First-principles data

When Cu1 Ge1 Ta1(0 0 1) surface (Pnma, no. 62) (11.1 Å thin film) is calculated with PBEsol, the vacuum work function is 4.31 eV.
We ran HSE06 on Co1 Ni2 Pd1(1 0 0) surface (I-4m2, no. 119) (3.6 Å thin film) (remark: doubtful) and found that its vacuum work function is 4.42 eV.
When Au1 La1 Pd2(0 0 1) surface (Pmma, no. 51) (20.5 Å thin film) is calculated with r2SCAN+SOC, the vacuum work function is 3.88 eV.
When Ir1 Ru2 Si3(1 1 0) surface (P4/mmm, no. 123) (4.2 Å thin film) is calculated with TM, the vacuum work function is 4.98 eV.
We ran r2SCAN on the (11-20) surface of SrNiCuSi (R3m) (10.1 Å film) and found that its vacuum work function is 3.30 eV.
We ran BEEF-vdW on the (100) surface of YPt2GaSi (P4/nmm) (6.2 Å film) and found that its vacuum work function is 4.30 eV.
When the (10-10) surface of La3FeAl3Si2 (P-62m) (18.3 Å film) is calculated with LDA, the vacuum work function is 3.10 eV.
When Ag1 Ga1 Zn2(1 1 0) surface (P4/mmm, no. 123) (4.8 Å thin film) is calculated with r2SCAN (remark: doubtful), the vacuum work function is 4.43 eV.